We ran GGA-PBEsol on Li6CdZn [#166] ((0001) plane strained biaxially by -1.2%) and found that its calculated band gap is 0.00 eV.

We ran r²SCAN on Ti3Ni3Al2 [#6] (+2% uniaxial strain parallel to [001]) and found that its calculated band gap is 0.00 eV.